{"formula": "MgAgAu₂", "sg": "I4/mmm, tetragonal", "xc": "DFT (r2SCAN)", "interband part of Im ε(ω) at a photon energy of 0.5 eV": 44, "interband part of Im ε(ω) at a photon energy of 0.75 eV": 24, "interband part of Im ε(ω) at a photon energy of 1 eV": 9.2, "interband part of Im ε(ω) at a photon energy of 1.25 eV": 6.7, "interband part of Im ε(ω) at a photon energy of 1.5 eV": 6.2, "interband part of Im ε(ω) at a photon energy of 2 eV": 8.6}
{"formula": "SrAg₂Au", "sg": "R3m, rhombohedral", "xc": "DFT (r2SCAN)", "worst-axis ρ_0λ [×10⁻¹⁶ Ω m²]": 28.0}